Simulation summary

Within r²SCAN, Pd7AgGa2 in I4/mmm is found to have a CIE 1976 lightness of 80, an a* coordinate in CIELAB color space of -1, a CIELAB b* (+ yellow, − blue) of 5 and a C* value in CIELAB color space of 5.
Within r²SCAN, Ba2Ag4Zn3Ga in P-4m2, tetragonal is found to have an enthalpy of formation of -0.2 eV atom⁻¹.